Simulation summary

hybrid DFT (HSE06) run on LaRhSn₃ in #107 finished: density of states within about 0.2 eV of the Fermi level = 0.289 states/eV per atom
DFT (r2SCAN) run on Cu₂GeTe₃ in #9, neutral Te vacancy (VTe) (site 3 of 3), relative to the pure elements, supercell of 36 atoms finished: defect formation energy = 1.62 eV
vdW-DF2 run on CaPb2O2Cl2 in C2/m, sheet, 2 layers finished: calculated band gap = 2.51 eV
PET-OMat-S (machine-learned potential) run on U₂Pd₂In in #127 (remark: doubtful: it relaxed to a cell whose proportions differ from the given one's by over 8%) finished: volume = 22.2 Å³ per atom
DFT (LDA) run on Sn₃Si₁₃ in #6, Ga substitutional on Sn (GaSn) (site 2 of 3), 1 of 6 replaced (remark: doubtful: it includes the strain energy of another functional's geometry) finished: substitution energy = -0.27 eV
HISS run on TaMo₂S₆, neutral Mo vacancy (VMo) (site 1 of 2) in a sheet, supercell of 27 atoms finished: density of states within about 0.4 eV of the Fermi level = 0.323 states/eV per atom
hybrid DFT (HSE06) run on SnP₂ in #205 (remark: doubtful: it includes the strain energy of another functional's geometry) finished: energy of formation = 0.01 eV per atom
PBEsol+DMFT run on Ti₂IrAl₃ in #194 finished: largest lasting moment of a d shell in the paramagnet = 0.421 μB, largest instantaneous moment of a d shell = 1.666 μB
optPBE-vdW run on HfRh₂Zn in #225, Pt substitutional on Rh (PtRh), 1 of 16 replaced finished: density of states within about 0.4 eV of the Fermi level = 0.378 states/eV per atom
r2SCAN+rVV10 run on FeCo₄Pt₆Cu in #25 (remark: doubtful: it includes the strain energy of another functional's geometry) finished: energy of formation = -0.18 eV per atom
hybrid DFT (HSE06) run on Na₄AuCoO₅ in #63 finished: calculated widest gap near the Fermi level = 3.695 eV, calculated gap between filled and empty levels = 3.695 eV, largest spin moment on one atom = 2.941 μB
DFT (r2SCAN) run on Mn₃V₂PtC₂ in #8 (remark: doubtful) finished: bulk modulus = 113 GPa
HISS run on Ti3Zn2N in P4132, (001) surface, 8.4 Å film finished: calculated band gap = 0.00 eV
DFT (PBEsol) run on In₃Ga₂N₅ in #8, Si substitutional on N (SiN) (site 2 of 5), 1 of 15 replaced (remark: doubtful: the moment doesn't fit the electron count, so bands are partly filled on this k-mesh) finished: net spin moment of the cell = 0.689 μB, largest spin moment on one atom = 0.119 μB
v2-sregTM run on Zn₄RuO₆ in #167 (remark: doubtful) finished: density of states within about 0.4 eV of the Fermi level = 0.289 states/eV per atom
PET-OMat-S (machine-learned potential) run on V₄PdAu₃Ni₁₆ in #215 finished: shear modulus (Hill average) = 92.79 GPa, Young's modulus (Hill average) = 239.2 GPa, highest zone-centre vibration of the computed cell = 425.7 cm⁻¹, energy of mixing from VPdNi4 and VAuNi4 in the F-43m structure = -2.008 meV/atom, Poisson's ratio (Hill average) = 0.289, longitudinal speed of sound in a polycrystal = 5.465 km/s
DFT (PBEsol) run on AgCo₂NiF₈ in #65, (010) face, 10.2 Å thick film (remark: not the ground state) finished: work function = 6.25 eV
DFT (r2SCAN) run on CdHfO3 in Pnma finished: calculated band gap = 3.05 eV
hybrid DFT (HSE06) run on Cs3KAg2Sb2 in Pm, Au substituting for Ag, 1 in 8 finished: calculated widest gap near the Fermi level = 1.612 eV, calculated gap between filled and empty levels = 1.612 eV
r2SCAN+D3(BJ) run on Nb2Mo2S3Se5 in Cm, P substituting for Se (site 1 of 5), 1 in 15 finished: substitution energy = 1.45 eV
DFT (r2SCAN) run on Mo4C3Si in Pmm2, B substituting for C (site 2 of 3), 8.33% B finished: lattice constant a = 2.973 Å, lattice constant b = 6.005 Å, lattice constant c = 5.190 Å, mean distance from the doped site to its 6 nearest neighbours = 2.344 Å, change in volume per atom = 0.441 %
DFT (PBEsol) run on ScCo2 in P63/mmc, (10-10) surface, 8.2 Å film finished: net moment = 0.63 μB per atom
DFT (r2SCAN) run on ZrIrCuGa in #216 finished: lattice constant a = 6.289 Å, density = 11.13 g/cm³, mean distance to the nearest neighbour = 2.723 Å, mean distance from Ga to its 8 nearest neighbours = 2.723 Å
rVV10 run on In₃Ga₅Se₆S₂ in #156, neutral S antisite on the In site (SIn) (site 1 of 3), relative to the pure elements, supercell of 48 atoms finished: defect formation energy = 1.96 eV